[r2SCAN] BaPt2S3 (space group P41212): G = 13 GPa, tensile modulus = 37 GPa
[HSE06] Y2W3O12 (space group P-1, no. 2): calculated lowest direct bandgap = 5.25 eV, calculated E_gap with SO coupling = 5.24 eV